First-principles data

Within r2SCAN+rVV10, CrV10 (C2/m) is found to have a volume of 13.0 Å³/atom. AuBiCa (P6_3mc) (+3% biaxial strain parallel to (0001)) was studied in PBEsol, where its reflectance at 589 nm equals 54.82 %, its refractive index at 589 nm equals 4.637, its extinction coefficient at 589 nm equals 3.046, its refractive index at 193 nm equals 0.979 and its extinction coefficient at 193 nm equals 1.938. C14H12Br4 (P-1) was studied in r2SCAN+D3(BJ) (remark: doubtful), where its hole mass (harmonic mean over directions) equals 1.877 m_e. Within PBE+U, CuNiO7V2 (C2) is found to have a largest spin moment on one atom of 1.790 μB. Within PBEsol+U, F6FeGaIn (C2) (parallel spins) (remark: doubtful: the cell isn't fully relaxed) is found to have a volume of 16.2 Å³/atom. Within r2SCAN, Fe6Mn3Ni4Pd2 (P-1) (remark: doubtful) is found to have a volume of 12.5 Å³/atom. Within r2SCAN, BaNiS3 (P63/mmc) is found to have a density of states within about 0.2 eV of the Fermi level of 0.195 states/eV per atom. Within MACE-MPA-0 (machine-learned potential), AlSn3Y12 (P4/mmm) is found to have a volume of 28.6 Å³/atom. Cl6PtSr (R-3m) was studied in DD-PBE0, where its calculated band gap equals 3.39 eV. ordered Ge3Sn0.5Si1.5C3 (Pm) (+1% biaxial strain parallel to (001)) was studied in rSCAN, where its hole mass (harmonic mean over directions) equals 0.403 m_e. BaPt2B2 (I4/mmm) was studied in vdW-DF-cx, where its volume equals 17.2 Å³/atom. Ir2NbO8V (Pmmm) was studied in PBEsol (remark: doubtful), where its mean distance from the Ir site to its 6 nearest neighbours equals 1.984 Å.